First-principles data

compound & symmetry & system & functional & ER of the wire-grid polarizer (WGP) at 193 nm [dB] & WGP transmittance at 193 nm [%] \\
\hline
Na2UO4 & Pbam & gap: G0W0, wavelength: 193, period: 100, width: 30, height: 150 & Meep, on r2SCAN with the gap of G0W0 from r2SCAN & 9.3 & 57 \\
NaC10NF14 & P-1 & - & Meep, on r2SCAN with the gap of HSE06 & 12.2 & 29 \\
Bi3BrSe4 & C2/m & - & Meep, on r2SCAN+rVV10 with the gap of HSE06 & 9.9 & 26 \\
InO6OsSr2 & P2_1/c & - & Meep, on r2SCAN with the gap of HSE06 & 16.7 & 41 \\
cubic SrVO3 & Pm-3m & - & Meep, on r2SCAN+U & 16.4 & 36 \\
Ca3FeO6Rh & R-3c & gap: G0W0, wavelength: 193, period: 100, width: 30, height: 200 & Meep, on r2SCAN with the gap of VASP's G0W0 from r2SCAN & 43.2 & 8 \\
CoRu3Y2 & R-3m & - & Meep, on r2SCAN & 15.7 & 31 \\
TbPtIn & P-62m & - & Meep, on r2SCAN & 14.4 & 26 \\